Computed values

We ran LC-ωPBE on a Si₂Ge≡Si• centre near the interface of SiO₂ on Si₀.₇₅Ge₀.₂₅(110) pseudomorphically strained to Si (0.8 Å into the Si0.75Ge0.25 from interface 2, total charge 0, reaction: Si• + HF → Si-F + H) (remark: one path at one site in one model; not checked against measurements) and found that its asymptotic reaction energy (separated reactants to separated products) is 0.48 eV.
When a Si dangling bond (backed by three Si) near the interface of HfO2 on Si(001) (0.6 Å into the Si from interface 1, the upper (001) face of Si against HfO2, total charge 0, reaction: Si• + H2 → Si-H + H) is calculated with HSE (remark: one path at one site in one model; this method missed its lab check), the asymptotic reaction energy (separated reactants to separated products) is 1.24 eV.
When threefold-coordinated Si atom bonded to two Si and one O, close to the interface of HfO₂/SiO₂ on Si(001) (0.6 Å into the Si from interface 1, the upper (001) face of Si against SiO2, total charge 0, reaction: Si• + H2 → Si-H + H) is calculated with r2SCAN+rVV10 (remark: one path at one site in one model; the same calculation in HSE06 missed its lab check), the asymptotic reaction energy (separated reactants to separated products) is 1.09 eV.
When a near-interface Si dangling bond with three N back-bonds at Si₃N₄ on both polar faces of GaN (1.0 Å into the amorphous Si3N4 from interface 2, the N face, (000-1), of GaN against Si3N4, total charge 0, reaction: Si• + HF → Si-F + H) is calculated with HISS (remark: one path at one site in one model; not checked against measurements), the asymptotic reaction energy (separated reactants to separated products) is -0.83 eV.